melt-quenched amorphous InGaZnO4 (quench rate 270 K/ps), Ga atom (bonded to 4 O at 1.83 to 1.92 Å), defect-free, quenched sample 4 by LAK on r2SCAN geometries (remark: such values missed their lab check; a learned potential made the glass) => quadrupole coupling C_Q of ⁷¹Ga 17.6 MHz